{"compound": "an adlayer of atomic H on Si-terminated PtSi(011) (axes b < a < c)", "system": "1.58 nm² cell", "method": "r²SCAN+rVV10//rev-vdW-DF2", "remark": "not checked against measurements", "mean formation energy per adsorbate (0.6 per nm², against H2(g)) [eV]": -0.82, "mean formation energy per adsorbate (2.5 per nm², against H2(g)) [eV]": -0.83, "mean formation energy per adsorbate (5.1 per nm², against H2(g)) [eV]": -0.81, "mean formation energy per adsorbate (7.6 per nm², against H2(g)) [eV]": -0.54, "mean formation energy per adsorbate (10.1 per nm², against H2(g)) [eV]": -0.41, "mean formation energy per adsorbate (12.7 per nm², against H2(g)) [eV]": -0.26}
{"compound": "rutile TiO2 with 1 Bi for Ti and 1 F for O in 8 formula units", "system": "lowest arrangement found, stress-free, space group Cm, the ideal rutile cell's axes a ≤ b, single domain at 0 K and fixed strain", "method": "LDA", "remark": "the same calculation in r2SCAN+rVV10 missed its lab check; undoped rutile TiO2 comes out much too soft", "lowest principal static permittivity": 28.8, "middle principal static permittivity": 62.3, "highest principal static permittivity": 65.7}
{"compound": "diamond-structure C asymmetric tilt GB (Σ = 3, GB planes (55-1) and (117), tilt axis [1-10])", "method": "PBEsol", "remark": "not checked against measurements; may not be converged; the boundary was relaxed in a higher electronic state", "work of separation [J/m²]": 8.71}
{"compound": "tetragonal perovskite barium metatitanate", "system": "Mo_i defect", "method": "r²SCAN with HSE06 band edges", "remark": "the perfect host is probably unstable at 0 K; a lower state may be missing; less sure for a partly filled d or f shell; a charge may not be stable; the host's gap is unsure", "transition level above valence band (+4/+3) [eV]": 2.17, "transition level below conduction band (+4/+3) [eV]": 1.13, "transition level above valence band (+3/+2) [eV]": 2.38, "transition level below conduction band (+3/+2) [eV]": 0.92}
{"compound": "amorphous HfO2 bearing 6.7 OH groups per square nanometer", "system": "surface Hf atom (bonded to 6 O, and to Cl of the adsorbate; 3.2 Å below the adsorbate-free surface's top heavy atom) beside reacted SiCl4 (split into Cl3Si (on O) and Cl (on Hf)), coverage 0.84 per nm²", "method": "PBEsol ΔSCF on r²SCAN+rVV10 geometries", "remark": "its lab check passed, but had no case like this; one small patch, and a learned potential made the glass; its calibration, in a metal, may not carry over; other products may be lower; less sure for a transition metal in a compound", "core-level Hf 4f7/2 binding energy (from the vacuum level of the adsorbate-free surface, calibrated to one measured line) [eV]": 20.48}
{"compound": "clean Cu(111) surface", "system": "tetrakis(tert-butoxo)hafnium adsorbed on a full inhibitor layer of butanethiol (bound by BuSH → C4H9S* + ½ H2; 6.1 per nm²), 1.48 nm² cell", "method": "optB88-vdW//r²SCAN+rVV10", "remark": "not checked against measurements", "molecular adsorption energy (negative if bound) [eV]": -0.90}
{"compound": "low-density a-InGaZnO4 (ρ = 5.53 g/cm³)", "system": "O atom (neighbours Ga at 1.89 Å (which has 4 O), Zn at 1.95 Å (4 O), In at 2.18 Å (5 O), Zn at 2.21 Å (4 O); 2.48 Å from the defect) at an O vacancy holding one H (charge +1; as H on metal; the missing O was bonded to 1 Ga and 2 Zn; nearest metals Zn at 2.1 Å, Ga at 2.2 Å, Zn at 2.5 Å, Zn at 3.3 Å and Ga at 3.8 Å)", "method": "LAK ΔSCF on r²SCAN geometries", "remark": "not checked against measurements; a learned potential made the glass; includes a lasting rearrangement of the glass; without the cell's charged background, about 0.2 eV higher per unit of positive charge", "core-level O 1s binding-energy shift (relative to its element's mean in the defect-free film) [eV]": 0.64}
{"compound": "H_ad on free-standing ML β-Sb", "method": "HSE06", "remark": "such values missed their lab check", "transition level above valence band (+1/0) [eV]": 0.60, "transition level below conduction band (+1/0) [eV]": 1.20, "transition level relative to the vacuum level (+1/0) [eV]": -4.64, "transition level above valence band (0/-1) [eV]": 1.33, "transition level below conduction band (0/-1) [eV]": 0.48, "transition level relative to the vacuum level (0/-1) [eV]": -3.92}
{"compound": "bare AlN(10-10) surface", "system": "intact adsorbed EtOH, coverage 1.08 per nm²", "method": "r²SCAN on r²SCAN+rVV10 geometries", "remark": "at best metastable, as a reacted form is lower", "shift of the vacuum level by the adsorbate (relative to the adsorbate-free surface) [eV]": -1.11}
{"compound": "α-Al2O3", "space_group": "R-3c", "system": "Ge on Al's site, charge 0, spin 1/2, about C3 symmetry, nucleus: Al with 6 O at 1.85 to 1.97 Å, 3.59 Å from the atom with the most spin, mean of 3 alike", "method": "HSE06", "remark": "this charge is never the stable one; the isotropic part lacks core polarization", "principal ²⁷Al hyperfine value (smallest in size) [MHz]": 4.77, "principal ²⁷Al hyperfine value (middle in size) [MHz]": 5.18, "principal ²⁷Al hyperfine value (largest in size) [MHz]": 6.67}
{"compound": "reaction AlH3(N(CH3)3)* → AlH3* + N(CH3)3* on Al-terminated θ-CuAl2(001) precovered with 1.1 acac per nm²", "system": "1.83 nm² cell, acac: acetylacetonate", "method": "rev-vdW-DF2", "remark": "this method missed its lab check on clean surfaces' barriers; only an estimate, as no saddle converged", "activation barrier from the adsorbed reactant [eV]": 0.99, "energy of the transition state relative to the gas-phase reactant [eV]": -0.66}
{"compound": "4H-carborundum", "space_group": "P6_3mc, #186", "system": "Ga_Si defect, in its lowest form at each charge", "method": "r2SCAN", "remark": "not checked against measurements", "transition level above valence band (0/-1) [eV]": 0.21, "pressure coefficient of the transition level's height above the valence band (0/-1) [meV/GPa]": 1, "pressure coefficient of the transition level's depth below the conduction band (0/-1) [meV/GPa]": 1, "experiment": "SiC (4H, P63mc): defect level above the valence band 250 meV (for Ga, acceptor, photoluminescence)"}
{"compound": "Cl/Si(001)-(2×1)", "system": "reaction H2(g) + Cl* → H* + HCl(g) (exchange with a surface group; the two bonds swap partners) at a surface Ge atom next to Ge, 2.36 nm² cell", "method": "ωB97M-V//r²SCAN+rVV10 with a CCSD(T) cluster correction", "remark": "not checked against measurements", "activation barrier (from the adsorbed state) [eV]": 1.95, "transition-state energy (relative to the separated reactants) [eV]": 1.91, "reverse barrier (from the adsorbed products) [eV]": 1.67}
{"compound": "F on O's site in amorphous Ga-Zn oxide (Ga:Zn = 2:1)", "system": "at an O site originally bonded to Ga at 1.80 Å, Ga at 1.84 Å, Zn at 2.13 Å, Fermi level at the conduction band minimum, against ½F2 and ½O2", "method": "HSE06", "remark": "a learned potential made the glass; not checked against measurements; one site in one model; the ion has left its site, so it's more like an interstitial near a neutral vacancy", "formation energy (charge -1) [eV]": -0.12}
{"compound": "interstitial O in amorphous In-Zn oxide (In:Zn = 1:1)", "system": "charge -1, with O bonded to In at 2.23 Å, In at 2.27 Å, In at 2.30 Å", "method": "r2SCAN", "remark": "a learned potential made the glass; a lower form of another sort isn't counted", "Bader charge of that O [e]": -0.95}
{"compound": "galena (lead monosulfide)", "system": "Sn_Pb defect", "method": "HSE06", "remark": "a charge may not be stable; this method missed its lab check", "highest stable charge [e]": 2, "lowest stable charge [e]": 0.00}
{"compound": "MgO", "space_group": "Fm-3m", "system": "vacancy of Mg, charge +2, spin 2, about D4h symmetry, nucleus: Mg with 6 O at 2.00 to 2.25 Å, 2.25 Å from the atom with the most spin, mean of 4 alike", "method": "DD-PBE0 on HSE06 geometries", "remark": "HSE06, which gave the structure, may spread the hole too far", "quadrupole coupling eQVzz/h of ²⁵Mg [MHz]": 6.38, "net spin on the atom (in its Voronoi cell) [electrons]": 0.008}
{"compound": "Mn substituting for Mo at the (112)[1-10] symmetric tilt grain boundary in C11b MoSi2", "system": "4.89 solute atoms per nm²", "method": "r²SCAN + Landauer transport", "remark": "this method missed its lab check on pure metals' clean boundaries; the functionals differ widely on the added resistance; what a magnetic solute adds depends strongly on the functional; the functionals differ on the solute's moment; may not be converged; sensitive to the cell, as the crystal has few channels", "specific resistance added to the clean boundary's [fΩ m²]": 4.7, "specific resistance [fΩ m²]": 19.6, "mean electron reflection probability [%]": 71.8, "Landauer conductance per area [×10¹⁵ S/m²]": 0.03672}
{"compound": "gaseous ZnI", "system": "name: zinc monoiodide", "method": "ωB97X-D3(BJ)", "zero-point energy [eV]": 0.015, "harmonic wavenumber [cm-1]": 235}
{"compound": "an extra Zn atom in hydrogenated amorphous silicon nitride (SiN:H) with 20% H", "system": "charge +2, mean over cells' lowest sites", "method": "r2SCAN", "remark": "this method missed its lab check; the glass is a bond-switching model; the guest binds to a flaw of the glass in some cells", "distance from Zn to its nearest atom [Å]": 1.90}
{"compound": "the gas-phase ligand exchange Pt(MeCp)(CH3)3 + AlI3 → Pt(MeCp)(CH3)2I + Al(CH3)I2", "method": "PBE0-D3(BJ)//ωB97X-D3(BJ)", "remark": "not checked against measurements", "reaction enthalpy at 298 K [kJ/mol]": 11.8}
{"compound": "model native oxide of Mo: a-MoO3, 4.1 OH nm⁻²", "system": "reaction [C4H9O3P]H* + HfCl4 → [C4H9O3P]HfCl3* + HCl at a full inhibitor layer of butylphosphonic acid (bound by BuPO3H2 + OH* → PC4H10O3* + H2O; 3.4 per nm²), 1.46 nm² cell", "method": "r²SCAN+rVV10", "remark": "not checked against measurements; a structure isn't fully relaxed; from a constrained structure, not a true saddle; one patch of a glass that a learned potential made", "activation barrier (from the adsorbed state) [eV]": 0.42}
{"compound": "amorphous Ta50Si20N30 (a-Ta50Si20N30)", "system": "without spin", "method": "r2SCAN", "remark": "not checked against measurements; a learned potential made the glass", "density [g/cm³]": 12.28, "density of states at the Fermi level [states/(eV atom)]": 0.37}
{"compound": "Rh", "space_group": "Fm-3m", "system": "in tension along [111], other stresses relaxed", "method": "r2SCAN", "remark": "run without spin, though a magnetic state lies lower at the highest stress", "volume change (at 1% tensile strain) [%]": 0.6, "volume change (at 2.5% tensile strain) [%]": 1.5, "volume change (at 5% tensile strain) [%]": 3.1, "volume change (at 7.5% tensile strain) [%]": 4.8}